Crystal & Symmetry & Method & B_0 [GPa] \\
\hline
Zn₃HgMgSe₅ & R3m, rhombohedral & PET-MAD-S 1.6 (machine-learned potential) & 54 \\